Calculated properties

Compound  Space group  Theory  Calculated minimum vertical gap between the valence and conduction bands [eV]
ZnAlAsS  R3m  r²SCAN  1.82